First-principles data

Crystal	Symmetry	System	Method	Remark	Mean outward shift of the defect site's first shell of neighbours [Å]	Largest shift of a host atom [Å]
Sn<sub>3</sub>Br<sub>2</sub>I<sub>4</sub>	P-3m1	V<sub>I</sub>[0] (site 2 of 2), 36 atoms/cell	r2SCAN+rVV10	-	-0.291	0.391
SrNi<sub>4</sub>SbAs<sub>2</sub>	P4/mmm	Ni<sub>As</sub>[0], 32 atoms/cell	r2SCAN	-	-0.257	0.269
BaNi<sub>3</sub>Ge<sub>2</sub>	P6<sub>3</sub>/mmc	Ge<sub>Ni</sub>[0] (12-fold site), 36 atoms/cell	r2SCAN	-	0.018	0.170
TiNbCN	P-6m2	N<sub>C</sub>[0] (next to 4 Nb and 1 Ti), 36 atoms/cell	r2SCAN	-	-0.004	0.021
Ba<sub>2</sub>ZrSnO<sub>6</sub>	P4/mmm	V<sub>Ba</sub>[0], 30 atoms/cell	r2SCAN	-	0.094	0.117
Ca<sub>3</sub>Ag<sub>7</sub>Zn<sub>2</sub>	C2/m	V<sub>Zn</sub>[0], 36 atoms/cell	r2SCAN	-	-0.051	0.168
Mn<sub>5</sub>Si	P-62m	Si<sub>Mn</sub>[0] (next to 9 Mn and 3 Si), 36 atoms/cell	r2SCAN	doubtful	-0.017	0.100
W<sub>3</sub>MoGe<sub>2</sub>Si<sub>6</sub>	C2/m	W<sub>Ge</sub>[0], 36 atoms/cell	r2SCAN	-	-0.002	0.059
InGa<sub>5</sub>Al<sub>2</sub>Sb<sub>8</sub>	P1	V<sub>Sb</sub>[0] (site 2 of 8), 32 atoms/cell	r2SCAN	-	-0.277	1.050
Sc<sub>2</sub>Co<sub>6</sub>B	Fm-3m	Co<sub>B</sub>[0], 36 atoms/cell	r2SCAN	-	0.272	0.272
WRh<sub>6</sub>Sn	P4/mmm	V<sub>W</sub>[0], 32 atoms/cell	r2SCAN	-	0.011	0.040
Ti<sub>3</sub>V<sub>3</sub>C<sub>5</sub>N	P4/mmm	Vac<sub>V</sub>[0] (next to 6 C), 48 atoms/cell	r2SCAN	doubtful	0.080	0.132
Mg<sub>6</sub>GaAl	P4/mmm	Ga<sub>Al</sub>[0], 64 atoms/cell	r2SCAN	-	-0.006	0.007
Pb7S5Se2	R-3m	neutral Se vacancy, 42-atom cell	r2SCAN	-	-0.132	0.283
Li<sub>2</sub>SrSe<sub>2</sub>	P-3m1	V<sub>Sr</sub>[0], 30 atoms/cell	r2SCAN	-	0.108	0.143
La4Cu3S4O4	Fmm2	neutral Cu vacancy (site 2 of 2), 30-atom cell	r2SCAN	-	0.083	0.128